Computed values

crystal & symmetry & case & functional & remark & result \\
\hline
Ba₂CoN₂ (barium cobalt nitride) & I4/mmm, No. 139 & (001)-oriented surface, thickness t = 6.3 Å & PBEsol+SOC & - & work function 1.4 eV \\
AuBiOSe & Cmme, No. 67 & - & SevenNet-l3i5 (machine-learned potential) & - & volume per atom 20 Å3/atom \\
PtSeTe & P3m1, No. 156 & neutral Se vacancy (site 4 of 4), 36-site supercell, all Δμ = 0 relative to the elemental phases & PET-OMat-S (machine-learned potential) & doubtful: it includes the strain energy of another functional's geometry & E_f 1.6 eV \\
intermetallic Hf₂AgZn₂ & P4/mbm, No. 127 & (100)-oriented surface, thickness t = 10.0 Å & PBEsol & - & DOS within ~0.2 eV of EF 0.850 states/eV per atom \\
intermetallic Nb₅Mo₃ & P4/mmm, No. 123 & (110)-oriented surface, thickness t = 6.8 Å & HSE06 & - & work function 4.6 eV \\
Cu₂MgSnSTe₃ & Cm, No. 8 & - & PET-OMat-S (machine-learned potential) & - & volume per atom 28 Å3/atom \\
Ta₂Nb₄CN₅ & C2/m, No. 12 & - & PET-OMAD-S (machine-learned potential) & - & formation energy from the elements -1.2 eV/atom \\
Na₂CuAs (sodium copper arsenide) & Cmcm, No. 63 & neutral Cu vacancy, 32-atom host supercell & optB86b-vdW+U & doubtful & total spin magnetic moment of the cell 0.260 μ_B; maximum site-projected spin moment 0.039 μ_B \\